We ran B3LYP-D4/C-PCM with no outer waters on the [Fe(C₂H₃N₃)(OH)(H₂O)₄]²⁺ complex in water (octahedral, sextet, ligand bound by 1 ring N, protonated at ring N; ligand, in any protonation state: 1,2,4-triazole) and found that its iron–ring nitrogen bond length is 2.098 Å, its bond length R(Fe–OH) is 1.832 Å, its shortest Fe–Ow bond distance is 2.089 Å and its largest Fe–Ow bond distance is 2.169 Å.